DFT results

TiAl (space group P4/mmm), free-standing 0.46 nm thick (111) film, indices of the four-atom cell, 2 atomic layers, 300 K, current along [11-2] by r²SCAN (remark: not checked against measurements; a lower magnetic state may have been missed; magnetic here, unlike the bulk, perhaps spuriously) → ballistic conductance per unit width 4.49 G₀/nm, area-normalized ballistic conductance 0.753 ×10¹⁵ S/m², ballistic G/A as a fraction of the bulk value 0.946, relative conductivity σ/σ$_{bulk}$ (constant-τ approximation, same τ for both) 0.923, ratio of majority-spin to total ballistic conductance 54 %
TiSi$_{2}$ (space group Fddd, no. 70), unsupported (001) film with a thickness of 2.98 nm, made, with a the shortest axis and c the longest, 14 atomic layers, 300 K, current along [1-10] by r²SCAN (remark: not checked against measurements) → ballistic conductance per unit width 18.1 G₀/nm, area-normalized ballistic conductance 0.469 ×10¹⁵ S/m², ballistic G/A as a fraction of the bulk value 0.754, relative conductivity σ/σ$_{bulk}$ (constant-τ approximation, same τ for both) 0.560
RhAl (space group Pm-3m), free-standing 3.01 nm thick (111) film, 35 atomic layers, both faces Al-terminated, 300 K, current along [1-21] by PBEsol on rescaled r2SCAN geometries (remark: not checked against measurements) → ballistic conductance per unit width 14.7 G₀/nm, area-normalized ballistic conductance 0.378 ×10¹⁵ S/m², ballistic G/A as a fraction of the bulk value 0.865, relative conductivity σ/σ$_{bulk}$ (constant-τ approximation, same τ for both) 0.673
TiN (space group Fm$\bar{3}$m, no. 225), unsupported (100) film with a thickness of 4.02 nm, made, 19 atomic layers, 300 K, current along [001] by PBEsol on rescaled r2SCAN geometries (remark: not checked against measurements) → Sharvin conductance per width G$_{Sh}$/W at a Fermi-level offset of -0.2 eV 54.0 G₀/nm, Sharvin conductance per width G$_{Sh}$/W at a Fermi-level offset of -0.1 eV 55.3 G₀/nm, Sharvin conductance per width G$_{Sh}$/W at a Fermi-level offset of +0.1 eV 58.4 G₀/nm, Sharvin conductance per width G$_{Sh}$/W at a Fermi-level offset of +0.2 eV 60.6 G₀/nm
CoAl (space group Pm-3m), free-standing 4.99 nm thick (110) film, 25 atomic layers, 300 K, current along [001] by RPBE on rescaled PBEsol geometries (remark: not checked against measurements) → Sharvin conductance per width G$_{Sh}$/W at a Fermi-level offset of -0.2 eV 28.6 G₀/nm, Sharvin conductance per width G$_{Sh}$/W at a Fermi-level offset of -0.1 eV 29.1 G₀/nm, Sharvin conductance per width G$_{Sh}$/W at a Fermi-level offset of +0.1 eV 39.2 G₀/nm, Sharvin conductance per width G$_{Sh}$/W at a Fermi-level offset of +0.2 eV 53.5 G₀/nm
Ir (space group Fm$\bar{3}$m, no. 225), unsupported (100) film with a thickness of 1.16 nm, made, 6 atomic layers, with 6.7 Cl atoms/nm² adsorbed in an ordered layer on the top face, 300 K, current along [001] by r²SCAN (remark: not checked against measurements) → ballistic conductance per unit width 18.8 G₀/nm, area-normalized ballistic conductance 1.26 ×10¹⁵ S/m², ballistic G/A as a fraction of the bulk value 0.623, relative conductivity σ/σ$_{bulk}$ (constant-τ approximation, same τ for both) 0.401, ballistic conductance ratio G/G$_{clean}$ (same crystallographic direction) 0.727
WSi$_{2}$ (space group I4/mmm, no. 139), unsupported (101) film with a thickness of 2.97 nm, made, 30 atomic layers, both faces Si-terminated and cut 0.99 Å above the next W layer, 300 K, current along [010] by PBEsol on rescaled r2SCAN geometries (remark: not checked against measurements) → ballistic conductance per unit width 10.7 G₀/nm, area-normalized ballistic conductance 0.279 ×10¹⁵ S/m², ballistic G/A as a fraction of the bulk value 2.06, relative conductivity σ/σ$_{bulk}$ (constant-τ approximation, same τ for both) 1.27
Rh (space group Fm$\bar{3}$m, no. 225), unsupported (100) film with a thickness of 0.76 nm, made, 4 atomic layers, with 6.9 H atoms/nm² adsorbed in an ordered layer on the top face, 300 K, current along [001] by PBEsol on rescaled r2SCAN geometries (remark: not checked against measurements; functionals differ widely on its moments) → ballistic conductance per unit width 19.5 G₀/nm, area-normalized ballistic conductance 2.00 ×10¹⁵ S/m², ballistic G/A as a fraction of the bulk value 0.834, relative conductivity σ/σ$_{bulk}$ (constant-τ approximation, same τ for both) 0.484, ballistic conductance ratio G/G$_{clean}$ (same crystallographic direction) 0.788
Ru$_{2}$Si (space group Pnma, no. 62), unsupported (001) film with a thickness of 0.99 nm, made, 16 atomic layers, both faces Si-terminated and cut 0.24 Å above the next Ru layer, 300 K, current along [100] by PBEsol + non-self-consistent spin-orbit coupling on rescaled r2SCAN geometries (remark: not checked against measurements) → ballistic conductance per unit width 4.90 G₀/nm, area-normalized ballistic conductance 0.387 ×10¹⁵ S/m², ballistic G/A as a fraction of the bulk value 0.788, relative conductivity σ/σ$_{bulk}$ (constant-τ approximation, same τ for both) 0.573
TaN (space group P-6m2), free-standing 1.3 nm thick (0001) film, 9 atomic layers, both faces Ta-terminated, 300 K, current along [11-20] by PBEsol + non-self-consistent spin-orbit coupling on rescaled r2SCAN geometries (remark: not checked against measurements; functionals differ widely on its moments) → Sharvin conductance per width G$_{Sh}$/W at a Fermi-level offset of -0.2 eV 9.89 G₀/nm, Sharvin conductance per width G$_{Sh}$/W at a Fermi-level offset of -0.1 eV 8.89 G₀/nm, Sharvin conductance per width G$_{Sh}$/W at a Fermi-level offset of +0.1 eV 6.95 G₀/nm, Sharvin conductance per width G$_{Sh}$/W at a Fermi-level offset of +0.2 eV 5.66 G₀/nm
CoSi$_{2}$ (space group Fm$\bar{3}$m, no. 225), unsupported (111) film with a thickness of 2.45 nm, made, 24 atomic layers, both faces Si-terminated and cut 0.77 Å above the next Co layer, 300 K, current along [10-1] by r²SCAN (remark: not checked against measurements) → ballistic conductance per unit width 24.5 G₀/nm, area-normalized ballistic conductance 0.773 ×10¹⁵ S/m², ballistic G/A as a fraction of the bulk value 0.968, relative conductivity σ/σ$_{bulk}$ (constant-τ approximation, same τ for both) 0.776
NiAl (space group Pm-3m), free-standing 3.04 nm thick (110) film, 15 atomic layers, with 8.6 F atoms/nm² adsorbed in an ordered layer on the top face, 300 K, current along [1-10] by RPBE on rescaled r2SCAN geometries (remark: not checked against measurements) → Sharvin conductance per width G$_{Sh}$/W at a Fermi-level offset of -0.2 eV 33.5 G₀/nm, Sharvin conductance per width G$_{Sh}$/W at a Fermi-level offset of -0.1 eV 33.5 G₀/nm, Sharvin conductance per width G$_{Sh}$/W at a Fermi-level offset of +0.1 eV 32.5 G₀/nm, Sharvin conductance per width G$_{Sh}$/W at a Fermi-level offset of +0.2 eV 33.2 G₀/nm
NbAs (space group I4$_{1}$md, no. 109), unsupported (001) film with a thickness of 0.59 nm, made, 4 atomic layers, unlike faces with the top one Nb-terminated, with 8.3 Cl atoms/nm² adsorbed in an ordered layer on the top face, 300 K, current along the less conductive in-plane <100> axis by RPBE on rescaled r2SCAN geometries (remark: not checked against measurements) → Sharvin conductance per width G$_{Sh}$/W at a Fermi-level offset of -0.2 eV 3.15 G₀/nm, Sharvin conductance per width G$_{Sh}$/W at a Fermi-level offset of -0.1 eV 2.42 G₀/nm, Sharvin conductance per width G$_{Sh}$/W at a Fermi-level offset of +0.1 eV 2.03 G₀/nm, Sharvin conductance per width G$_{Sh}$/W at a Fermi-level offset of +0.2 eV 1.95 G₀/nm
RuSi (space group Pm$\bar{3}$m, no. 221), unsupported (100) film with a thickness of 1.9 nm, made, 13 atomic layers, both faces Si-terminated, 300 K, current along [011] by PBEsol on rescaled r2SCAN geometries (remark: not checked against measurements) → Sharvin conductance per width G$_{Sh}$/W at a Fermi-level offset of -0.2 eV 14.3 G₀/nm, Sharvin conductance per width G$_{Sh}$/W at a Fermi-level offset of -0.1 eV 15.3 G₀/nm, Sharvin conductance per width G$_{Sh}$/W at a Fermi-level offset of +0.1 eV 14.3 G₀/nm, Sharvin conductance per width G$_{Sh}$/W at a Fermi-level offset of +0.2 eV 12.2 G₀/nm
Al (space group Fm$\bar{3}$m, no. 225), unsupported (100) film with a thickness of 1.2 nm, made, 6 atomic layers, 300 K, current along [001] by PBEsol on rescaled r2SCAN geometries (remark: not checked against measurements) → Sharvin conductance per width G$_{Sh}$/W at a Fermi-level offset of -0.2 eV 21.2 G₀/nm, Sharvin conductance per width G$_{Sh}$/W at a Fermi-level offset of -0.1 eV 22.2 G₀/nm, Sharvin conductance per width G$_{Sh}$/W at a Fermi-level offset of +0.1 eV 23.5 G₀/nm, Sharvin conductance per width G$_{Sh}$/W at a Fermi-level offset of +0.2 eV 23.9 G₀/nm
RuAl (space group Pm-3m), free-standing 0.63 nm thick (110) film, 3 atomic layers, with 7.9 Cl atoms/nm² adsorbed in an ordered layer on the top face, 300 K, current along [001] by r²SCAN (remark: not checked against measurements; magnetic here, unlike the bulk, perhaps spuriously; functionals differ widely on its moments; the adsorbed atoms are so close that they probably repel and overlap) → Sharvin conductance per width G$_{Sh}$/W at a Fermi-level offset of -0.2 eV 9.24 G₀/nm, Sharvin conductance per width G$_{Sh}$/W at a Fermi-level offset of -0.1 eV 8.03 G₀/nm, Sharvin conductance per width G$_{Sh}$/W at a Fermi-level offset of +0.1 eV 5.77 G₀/nm, Sharvin conductance per width G$_{Sh}$/W at a Fermi-level offset of +0.2 eV 5.07 G₀/nm